{"formula": "clean (110) surface of molybdenum", "case": "tricarbonyl(cycloheptatriene)molybdenum adsorbed on a full inhibitor layer of acetylacetone (enol) (bound by Hacac → C5H7O2* + ½ H2; 3.3 per nm²), 1.54 nm² of surface per supercell", "xc": "r²SCAN+rVV10", "interatomic distance of the closest molecule–inhibitor hydrogen–hydrogen pair [Å]": 2.10, "precursor Mo height relative to the top of the undisturbed layer (highest heavy atom) [Å]": 3.2, "adsorbate net charge from Bader analysis [e]": -0.05}
{"formula": "a-SiO2 with a surface OH coverage of 4.1 per nm²", "case": "bis(ethylcyclopentadienyl)ruthenium adsorbed on a full inhibitor layer of tris(dimethylamino)(methyl)silane (bound by SiMe(NMe2)3 + H* → SiC5H15N2* + C2H7N; 1.4 per nm²), 1.45 nm² of surface per supercell", "xc": "r²SCAN+rVV10", "remark": "one patch of a glass that a learned potential made; the slab has a lower form", "interatomic distance of the closest molecule–inhibitor hydrogen–hydrogen pair [Å]": 2.11, "precursor Ru height relative to the top of the undisturbed layer (highest heavy atom) [Å]": 0.2, "adsorbate net charge from Bader analysis [e]": 0.02}
{"formula": "a-HfO2 with a surface OH coverage of 6.7 per nm²", "case": "bis(ethylcyclopentadienyl)ruthenium adsorbed on a full inhibitor layer of aniline (bound by aniline + OH* → C6H6N* + H2O; 4.2 per nm²), 1.19 nm² of surface per supercell", "xc": "r²SCAN+rVV10", "remark": "one patch of a glass that a learned potential made", "interatomic distance of the closest molecule–inhibitor hydrogen–hydrogen pair [Å]": 1.99, "precursor Ru height relative to the top of the undisturbed layer (highest heavy atom) [Å]": 1.2, "adsorbate net charge from Bader analysis [e]": 0.00}
{"formula": "bare TiN(100) slab", "case": "bis(ethylcyclopentadienyl)ruthenium adsorbed on a full inhibitor layer of ethanol (bound by EtOH → C2H5O* + ½ H2; 6.7 per nm²), less one molecule per cell,, 1.78 nm² of surface per supercell", "xc": "r²SCAN+rVV10", "remark": "its electronic state is in doubt", "interatomic distance of the closest molecule–inhibitor hydrogen–hydrogen pair [Å]": 2.17, "precursor Ru height relative to the top of the undisturbed layer (highest heavy atom) [Å]": 2.4, "adsorbate net charge from Bader analysis [e]": 0.02}
{"formula": "bare W(110)", "case": "tricarbonyl(cycloheptatriene)molybdenum adsorbed on a full inhibitor layer of 3-hexyne (bound by hexyne → C6H9* + ½ H2; 3.4 per nm²), 1.48 nm² cell", "xc": "r²SCAN+rVV10", "interatomic distance of the closest molecule–inhibitor hydrogen–hydrogen pair [Å]": 2.21, "precursor Mo height relative to the top of the undisturbed layer (highest heavy atom) [Å]": 3.2, "adsorbate net charge from Bader analysis [e]": -0.01}
{"formula": "clean (0001) surface of ruthenium", "case": "tricarbonyl(1,3-cyclohexadiene)ruthenium adsorbed on a full inhibitor layer of bis(dimethylamino)dimethylsilane (bound by SiMe2(NMe2)2 → SiC6H17N2* + ½ H2; 1.9 per nm²), 1.57 nm² of surface per supercell", "xc": "r²SCAN+rVV10", "remark": "it binds more strongly between the inhibitors", "interatomic distance of the closest molecule–inhibitor hydrogen–hydrogen pair [Å]": 2.21, "precursor Ru height relative to the top of the undisturbed layer (highest heavy atom) [Å]": 1.9, "adsorbate net charge from Bader analysis [e]": -0.03}
{"formula": "clean (111) surface of copper", "case": "(cyclopentadienyl)tris(dimethylamido)hafnium adsorbed on a full inhibitor layer of butyl(dimethylamino)dimethylsilane (bound by SiMe2(nBu)(NMe2) → SiC8H20N* + ½ H2; 1.3 per nm²), 1.48 nm² of surface per supercell", "xc": "r²SCAN+rVV10", "interatomic distance of the closest molecule–inhibitor hydrogen–hydrogen pair [Å]": 2.22, "precursor Hf height relative to the top of the undisturbed layer (highest heavy atom) [Å]": 1.8, "adsorbate net charge from Bader analysis [e]": -0.01}
{"formula": "a-Ta2O5 with a surface OH coverage of 4.7 per nm²", "case": "tetrakis(dimethylamido)hafnium adsorbed on a full inhibitor layer of aniline (bound by aniline + OH* → C6H6N* + H2O; 3.9 per nm²), 1.27 nm² of surface per supercell", "xc": "r²SCAN+rVV10", "remark": "one patch of a glass that a learned potential made; the slab has a lower form", "interatomic distance of the closest molecule–inhibitor hydrogen–hydrogen pair [Å]": 2.23, "precursor Hf height relative to the top of the undisturbed layer (highest heavy atom) [Å]": 1.6, "adsorbate net charge from Bader analysis [e]": 0.01}
{"formula": "amorphous Al2O3 with 7.2 OH per nm²", "case": "tetrakis(dimethylamido)molybdenum adsorbed on a full inhibitor layer of (dimethylamino)trimethylsilane (bound by SiMe3(NMe2) + H* → SiC3H9* + C2H7N; 2.7 per nm²), 1.11 nm² cell", "xc": "r²SCAN+rVV10", "remark": "one patch of a glass that a learned potential made; the slab has a lower form", "interatomic distance of the closest molecule–inhibitor hydrogen–hydrogen pair [Å]": 2.27, "precursor Mo height relative to the top of the undisturbed layer (highest heavy atom) [Å]": 2.4, "adsorbate net charge from Bader analysis [e]": 0.00}
{"formula": "amorphous Si3N4 with 4.3 NH2 and 4.3 NH per nm²", "case": "bis(2,4-dimethylpentadienyl)ruthenium adsorbed on a full inhibitor layer of acetylacetone (enol) (bound by Hacac + NH2* → C5H7O2* + NH3; 3.4 per nm²), 1.16 nm² cell", "xc": "r²SCAN+rVV10", "remark": "one patch of a glass that a learned potential made; the slab has a lower form", "interatomic distance of the closest molecule–inhibitor hydrogen–hydrogen pair [Å]": 2.17, "precursor Ru height relative to the top of the undisturbed layer (highest heavy atom) [Å]": 2.2, "adsorbate net charge from Bader analysis [e]": 0.01}
{"formula": "Cu2O(100) with 5.6 bridging OH/nm² (model of native copper oxide)", "case": "tetrakis(dimethylamido)hafnium adsorbed on a full inhibitor layer of aniline (bound by aniline + OH* → C6H6N* + H2O; 4.2 per nm²), less one molecule per cell,, 1.43 nm² of surface per supercell", "xc": "r²SCAN+rVV10", "interatomic distance of the closest molecule–inhibitor hydrogen–hydrogen pair [Å]": 1.97, "precursor Hf height relative to the top of the undisturbed layer (highest heavy atom) [Å]": 1.5, "adsorbate net charge from Bader analysis [e]": 0.02}
{"formula": "bare C54-TiSi2(001)", "case": "tricarbonyl(trimethylenemethane)ruthenium adsorbed on a full inhibitor layer of butanethiol (bound by BuSH → C4H9S* + H*; 5.1 per nm²), less one molecule per cell,, 1.57 nm² cell", "xc": "r²SCAN+rVV10", "remark": "the slab has a lower form", "interatomic distance of the closest molecule–inhibitor hydrogen–hydrogen pair [Å]": 2.27, "precursor Ru height relative to the top of the undisturbed layer (highest heavy atom) [Å]": 0.8, "adsorbate net charge from Bader analysis [e]": -0.01}